zirconium tantalum niobium nitride (ZrTaNb4N6) (Cm, #8) was studied in SCAN (remark: doubtful: it includes the strain energy of another functional's geometry), where its energy of mixing from TaNb2N3 and ZrNb2N3 in the Amm2 structure equals 9.022 meV/atom.